First-principles data

1. six-coordinate site of α-AlF3(01-12), ligand transfer F* + AlCl(CH3)2 → Cl* + AlF(CH3)2, which hands Cl to a top Al atom (originally bonded to 6 F; already with 2 Cl in place of as many F), periodic surface cell, 1.92 nm² in area: r²SCAN+rVV10 (remark: not checked against measurements; the ligand ends on another atom) reaction energy from the separated reactants to the separated products 0.15 eV
2. Hf2Si2O5N2 glass, reaction Hf-O + NH3 → Hf-NH2 + H-O of one molecule with one Hf-O bond, at one 2.24 Å bond chosen for a low-lying TS, where the attacked Hf has 6 O neighbors and the leaving O has 1 Si and 2 Hf, at 98° and 142° to the bond: rev-vdW-DF2 on r²SCAN+rVV10 geometries (remark: the same calculation in r2SCAN+rVV10 missed its lab check on reaction energies; a learned potential made the glass; other bonds change too; the search is unsure in glasses with a metal; includes a lasting rearrangement of the glass) overall reaction energy from the free gas molecule and guest-free glass to the product (negative if downhill) -0.35 eV